Calculated properties

When orthorhombic O4 Sn3 Zn1 in #38 is calculated with PBE+D3(BJ), the average electron effective mass is 0.38 m₀.

We ran LDA on tetragonal Br2 Cl4 Cs1 Rb1 Sn1 in #119 and found that its average electron effective mass is 0.34 m₀.

When Li2BaMgAs2O8 in P-3 is calculated with PBEsol, the average electron effective mass is 0.49 m₀.

We ran LDA on orthorhombic Al5 As4 P1 in #44 (remark: doubtful) and found that its average electron effective mass is 0.32 m₀.

When ZrSn2S3Se3 in Cm is calculated with GLLB-SC, the average electron effective mass is 0.79 m₀.

We ran PBEsol on TaSbNbVO10 in Pm and found that its average electron effective mass is 1.49 m₀.

When orthorhombic Bi2 Br1 I1 O2 in #31 is calculated with LDA, the average electron effective mass is 0.52 m₀.

We ran PBE+D3+U on orthorhombic La4 Mg1 O8 Zn1 in #65 and found that its average electron effective mass is 0.58 m₀.